Calculated properties

crystal, symmetry, method, remark, enthalpy of mixing ΔH_mix from the P4/mmm end members Cs₂AgF₅ and K₂AgF₅ [meV per atom]
orthorhombic CsKAgF₅, Pmmm, DFT (LDA), doubtful: the cell and its end members may not have kept one structure, -1.859